Simulation summary

Zn3Zr2 (Fdd2, #43), (100) surface plane, film thickness 9.3 Å / r²SCAN / density of states within about 0.2 eV of the Fermi level 1.157 states/eV per atom
Al2CoIr2MnTi2 (P-4m2, #115), point defect Fe_Mn, substituted fraction x = 1/4 / PET-OMat-S (machine-learned potential) / substitution energy -0.27 eV
Ir2PtRh (P4/mmm, #123), point defect Pt_Rh⁰, 32-atom supercell, referenced to the pure elements / HSE (remark: doubtful: it includes the strain energy of another functional's geometry) / defect formation energy 0.24 eV
Ag2MgMnO4 (P2/m, #10) / TASK / largest spin moment on one atom 3.190 μB
CoNi2Si6 (C2/m), (100) surface, 7.6 Å film / DFT-LDA / work function 5.12 eV
N3WY (C2/m, #12), (010) surface plane, film thickness 7.1 Å / r²SCAN / surface energy 1.44 J/m2
Sc3Se (I-4, #82), (100) surface plane, film thickness 11.0 Å / HSE / density of states within about 0.2 eV of the Fermi level 0.824 states/eV per atom
monoclinic Gd2O3 (C2/m), Ca substituting for Gd (site 2 of 3), 1 in 12 / GGA-PBEsol / lattice constant a 13.98 Å / lattice constant b 3.533 Å / lattice constant c 8.690 Å / mean distance from the doped site to its 7 nearest neighbours 2.442 Å / change in volume per atom -0.307 %
PdSb4Si2Ti8 (C2, #5), point defect Pd_Si⁰, calculated in a cell of 30 atoms / r²SCAN / mean outward shift of the defect site's first shell of neighbours 0.059 Å / largest shift of a host atom 0.093 Å
GeO8Sn2Zn2 (C2/m, #12), (100) surface plane, film thickness 5.2 Å / GGA-PBEsol / surface energy 0.29 J/m2
Al3Ga3N4P2 (P-4m2, #115), point defect C_P, substituted fraction x = 1/8 / HSE / computed widest gap near the Fermi level 0.903 eV / computed gap between filled and empty levels 0.000 eV
CoFe2Sn3 (Cmmm, #65), point defect Pt_Co, substituted fraction x = 1/6 / GGA-PBEsol / substitution energy -0.36 eV
PtAg3 (Pm-3m), In substituting for Ag, 1 in 24 / r²SCAN / substitution energy -1.14 eV
Ir2Mo, thin film exposing the (001) face, t_film ≈ 11 Å, surface ∥ parent {0001}_hex / GGA-PBEsol / density of states within about 0.2 eV of the Fermi level 0.895 states/eV per atom
CsHO7S2 (P-1, #2), (001) surface plane, film thickness 8.6 Å / HSE / surface energy 0.12 J/m2
Al5As2Sb3 (R3m, #160) / DFT-LDA (remark: doubtful: it includes the strain energy of another functional's geometry) / energy of formation -0.28 eV/atom
TiW3 (R-3m) / r²SCAN / volume 15.8 Å³/atom
InGeTe3 (P-31m), sheet, 1 layer / HSE06+D3(BJ) / computed band gap 1.59 eV
Cd2Ge2Sr (I4/mmm, #139), (100) surface plane, film thickness 6.7 Å / HISS (remark: doubtful: it includes the strain energy of another functional's geometry) / surface energy 0.78 J/m2
Ge2LaMnPd (I-4m2, #119), point defect Va_Pd⁰, calculated in a cell of 25 atoms / GGA-PBEsol / density of states within about 0.4 eV of the Fermi level 0.613 states/eV per atom / spin polarisation near the Fermi level 0.06 % / net spin moment of the cell 17.84 μB / largest spin moment on one atom 3.451 μB
Cu2HgGeS3Se (Cm), (010) surface, 11.7 Å film / r²SCAN / surface energy 0.51 J/m2
Cd3MgS2Se2Te4Zn4 (P1, #1) / HSE / energy of formation -0.76 eV/atom
Al3InLa2Pd4 (C222, #21), point defect Al_La⁰, 30-atom supercell, referenced to the pure elements / r2SCAN+SOC (remark: doubtful: it includes the strain energy of another functional's geometry) / defect formation energy 2.93 eV
1T-Se2Ti, point defect Sc_Ti, substituted fraction x = 1/9 / HSE (remark: doubtful: it includes the strain energy of another functional's geometry) / substitution energy -0.57 eV
MgPd2Zr (P4/mmm, #123), (110) surface plane, film thickness 6.8 Å / HSE / density of states within about 0.2 eV of the Fermi level 0.394 states/eV per atom
Ca4Cu (Pm-3m, #221), point defect Li_Cu, substituted fraction x = 1/8 / r2SCAN+SOC / substitution energy 0.82 eV
AsIr2S2Sb (P21, #4) / TASK (remark: doubtful) / mean electron mass 0.51 m_e
Ga3LaZn (P21/m, #11), (001) surface plane, film thickness 22.8 Å / HISS (remark: doubtful: it includes the strain energy of another functional's geometry) / surface energy 0.96 J/m2
GaIn2NSb2 (P3m1, #156) / vdW-DF-cx (remark: doubtful: it includes the strain energy of another functional's geometry) / energy of formation 0.21 eV/atom
Cd2MgS6Zn3 (P31m, #157), (10-10) surface plane, film thickness 17.6 Å / LAK (remark: doubtful: it includes the strain energy of another functional's geometry) / surface energy 0.46 J/m2
YPd3Au4 (I4/mmm) / MACE-MPA-0 (machine-learned potential) / energy of formation -0.44 eV/atom
Au4BaSn4Sr3 (C2/m, #12) / GGA-PBEsol / energy of formation -0.71 eV/atom